DFT results

orthorhombic SrRh2Ga3 (Cmcm), (100) facet by DFT (r2SCAN) -> workfunction 2.69 eV
Sc5OsZn4 (R-3m), (11-23) surface by DFT (r2SCAN) -> workfunction 3.52 eV
β1-trinickel silicide, (211) facet, without spin polarization by r²SCAN+rVV10 -> workfunction 4.86 eV
rhombohedral Hf6ON (R-3), (2-1-13) facet by DFT (r2SCAN) -> workfunction 3.91 eV
trigonal Hf6ON2 (P-31m), (11-21) facet by DFT (r2SCAN) -> workfunction 3.84 eV
hexagonal CdWN2 (P6_3/mmc), (10-14) facet by DFT (r2SCAN) -> workfunction 4.56 eV
orthorhombic Y3HgS (Pnma), (101) facet by DFT (r2SCAN) -> workfunction 3.15 eV
monoclinic Sc2V3Si4 (P2_1/c), (100) facet by DFT (r2SCAN) -> workfunction 4.57 eV
rhombohedral V3MoO6 (R32), (10-14) facet by r²SCAN+rVV10 -> workfunction 3.92 eV
orthorhombic RuBe4 (Cmcm), (150) facet by DFT (PBEsol) -> workfunction 5.07 eV
tetragonal Y4Co3Ga16 (P4/mmm), (111) facet, without spin polarization by DFT (r2SCAN) -> workfunction 3.77 eV
Ti5N2 (C2/c), (11-1) surface by DFT (r2SCAN) -> workfunction 3.37 eV